DFT results

| crystal | space group | system | functional | remark | result |
|---|---|---|---|---|---|
| CdMg$_{3}$TeS$_{3}$ | R3m, no. 160 | -1% axial strain in the [11-20] direction | DFT-PBEsol | without LO-TO splitting | highest zone-center phonon frequency 322 cm⁻¹ |
| Sc$_{4}$GeSe$_{2}$Te | P2/m, no. 10 | - | DFT-PBEsol | - | elastic Debye temperature 362.8 K |
| GaIn$_{2}$Y$_{6}$P$_{3}$ | C2/m, no. 12 | - | r2SCAN-L | - | density of states within about 0.4 eV of the Fermi level 0.470 states/eV per atom |
| Cd$_{2}$SSe | P-4m2, no. 115 | - | GW (G0W0@PBEsol) | - | calculated smallest direct gap 1.357 eV |
| Ca3Sr3As4P2 | P-62m | - | DFT-PBEsol | - | formation energy -1.08 eV per atom |
| Nb$_{4}$Ta$_{3}$ | I4/mmm, no. 139 | (110) plane strained biaxially by +0.75% | DFT-r2SCAN | without LO-TO splitting | highest zone-center phonon frequency 201 cm⁻¹ |
| Sr3AsBi | Pmmn | - | DFT-r2SCAN | - | mean electron effective mass 0.23 electron masses |
| Ga$_{5}$N$_{2}$P$_{2}$As | Imm2, no. 44 | - | DFT-PBEsol | - | mean electron effective mass 0.07 electron masses |
| Al$_{2}$GaTi | I4/mmm, no. 139 | - | DFT-PBEsol | - | resistivity at 300 K 10.1 μΩ cm |
| AuCl | I4$_{1}$/amd, no. 141 | (001) plane strained biaxially by +1.5% | DFT-r2SCAN | - | calculated band gap 2.18 eV |
| Al$_{3}$GaN$_{3}$As | Cm, no. 8 | at a pressure of 2 GPa | DFT-HSE06 | - | volume 13.1 Å³ per atom |
| Mn2FeZn | P4/mmm | - | BEEF-vdW | - | calculated band gap 0.00 eV |